Compound; Space group; Case; Theory; Remark; Axial ⁹¹Zr hyperfine coupling b (A∥ = a + 2b) [MHz]
monoclinic ZrO2; P21/c; Cl on O's site, charge +2, spin 1/2, on the O site with 3 Zr at a mean 2.09 Å, about C1 symmetry, nucleus: Zr with 7 O at 2.05 to 2.31 Å, 2.15 Å from the atom with the most spin; HSE06; "this charge is never the stable one; the isotropic part lacks core polarization"; 0.57
HfZrO4; Pc; Si on Hf's site, polar orthorhombic phase, Hf and Zr in alternate (001) planes, charge +1, spin 1/2, about C1 symmetry, nucleus: Zr with 7 O at 2.10 to 2.22 Å, 2.14 Å from the atom with the most spin; PBEsol on HSE06 geometries; the isotropic part lacks core polarization; 0.36